DFT results

When chlorine-assisted abstraction Si2H6* + Cl* → SiH3SiH2* + HCl* on Ni-terminated δ-Ni2Si(100) (axes b < a < c) is calculated with optB88-vdW//rev-vdW-DF2 (remark: the same calculation in rev-vdW-DF2 missed its lab check), the activation barrier from the separately adsorbed reactants is 1.29 eV.
When the elementary step CH3CH2OH* + iPr-amd* → CH3CH2O* + HiPr-amd* over Co(0001) (HiPr-amd: N,N'-diisopropylacetamidine, iPr-amd: N,N'-diisopropylacetamidinate) is calculated with r2SCAN+rVV10//rev-vdW-DF2 (remark: the same calculation in rev-vdW-DF2 missed its lab check), the activation barrier from the separately adsorbed reactants is 0.22 eV.
When the reaction MoCl5* + B* → MoCl4* + BCl* on Mo(110) precovered with 23.2 B per nm² (supercell area of 1.12 nm²) is calculated with rev-vdW-DF2 (remark: this method missed its lab check on clean surfaces' barriers; the barrier may be too low, as DFT didn't follow the whole path; DFT didn't follow the whole path), the activation barrier from the separately adsorbed reactants is 0.40 eV.
When the reaction Ti(N(CH3)2)2Cl2* + H* → Ti(N(CH3)2)Cl2* + HN(CH3)2* on Al-terminated γ-TiAl(110) is calculated with r2SCAN+rVV10//rev-vdW-DF2 (remark: the same calculation in rev-vdW-DF2 missed its lab check; the slab's lower magnetic state isn't used), the activation barrier from the separately adsorbed reactants is 1.72 eV.
We ran RPBE//rev-vdW-DF2 on the reaction RuF2* + H* → RuF* + HF* on Ru/Si-terminated CsCl-type RuSi(110) and found that its activation barrier from the separately adsorbed reactants is 0.57 eV.
We ran r2SCAN+rVV10//rev-vdW-DF2 on Cu(acac)2* + H* → Cu(acac)* + Hacac* on Cu(111) (Hacac: acetylacetone (enol), acac: acetylacetonate) (remark: the same calculation in rev-vdW-DF2 missed its lab check; the saddle is only one stage's, and another may be higher; DFT didn't follow the whole path) and found that its activation barrier from the separately adsorbed reactants is 0.85 eV.
We ran rev-vdW-DF2 on the reaction Ru(cod)(CO)3* + O* → Ru(cyclo[CCH2CH2CHCHCH2CH2CH])(CO)3* + OH* on Ru(0001) (cod: 1,5-cyclooctadiene) (remark: this method missed its lab check; a ligand is bound by another atom than usual; only an estimate, as no saddle converged) and found that its activation barrier from the separately adsorbed reactants is 1.99 eV.
When the reaction Ta(C2H5)(CH3)3Cl* + H* → Ta(CH3)3Cl* + C2H6* on Al-terminated Al3Ta(110) is calculated with rev-vdW-DF2 (remark: this method missed its lab check; a lower minimum lies just before the saddle; only an estimate, as no saddle converged), the activation barrier from the separately adsorbed reactants is 0.53 eV.